gold (Au) (space group #225), rhodium impurity atoms dissolved by optB86b-vdW on r²SCAN geometries (remark: the same calculation in r2SCAN missed its lab check on differences between solutes) -> Q_vac (equilibrium, from the most stable site) 2.01 eV
hafnium (Hf) (space group #194), molybdenum impurity atoms dissolved by r²SCAN (remark: this method missed its lab check on differences between solutes) -> Q_vac (equilibrium, from the most stable site) 3.04 eV
tungsten (W) (space group #223), tantalum impurity atoms dissolved by optB86b-vdW on r²SCAN geometries (remark: the same calculation in r2SCAN missed its lab check on differences between solutes) -> Q_vac (equilibrium, from the most stable site) 6.50 eV
osmium (Os) (space group #194), lanthanum impurity atoms dissolved by PBEsol on r²SCAN geometries (remark: the same calculation in r2SCAN missed its lab check on differences between solutes; may not be converged with the cell's size; this route is in doubt) -> Q_vac (equilibrium, from the most stable site) 4.99 eV